Calculated properties

Within DFT (r2SCAN), orthorhombic Mg-Pt-Cu compound MgPtCu in Pnma, orthorhombic is found to have a net magnetic moment of 0.00 μB/atom. Within VASP (PBEsol with hybrid band edges), Cu2O, doped with 10^15 cm⁻³ Li, grown at 600 °C with anion share 1 is found to have a log10 of the compensating charge per cm³ of 18.15 and a supersaturation of -0.914 eV. Within DFT (r2SCAN), orthorhombic Ba2Si5N8 in Pmn21, orthorhombic is found to have a net magnetic moment of 0.00 μB/atom. KCaF3 in Pnma was studied in r2SCAN+rVV10, where its net magnetic moment equals 0.00 μB/atom. Al2O3: α-Al2O3 with 1 C, 2 O and 2 H added, and 1 Al removed, in charge state −1, structure 4f4a2e was studied in DFT (r2SCAN), where its energy from the start equals -2.90 eV. Within band alignment in G0W0 (on r2SCAN's bands), a tetragonal ordered BeTe0.5Se0.5(100) slab in P-4m2, tetragonal is found to have an ionisation energy by G0W0 of 6.63 eV. The (110) surface of C15 LaRu2 in Fd-3m was studied in DFT (PBE), where its surface energy equals 1.41 J/m2. tetragonal Pr-Ni-In compound Pr2Ni2In in P4/mbm, tetragonal was studied in DFT (r2SCAN), where its density equals 7.77 g/cm³, its energy above competing phases equals 23 meV/atom and its states at Fermi level equals 0.63 per eV per atom. CuI with 13% CuBr, doped with 10^15 cm⁻³ Li, grown at 350 °C with anion share 0.72 was studied in VASP (PBEsol with hybrid band edges), where its log10 of the holes per cm³ equals 18.91 and its acceptor level equals 0.161 eV. ThTiSb in I4/mmm was studied in r2SCAN+rVV10, where its net magnetic moment equals 0.00 μB/atom. A (103) slab of tetragonal Ce2BiN2 (cerium bismuth nitride) in I4/mmm, tetragonal was studied in DFT (r2SCAN), where its work function equals 3.13 eV. orthorhombic Tl2TiO3 (thallium titanium oxide) in Cmcm, orthorhombic was studied in hybrid DFT (HSE06), where its theoretical least direct gap equals 1.67 eV.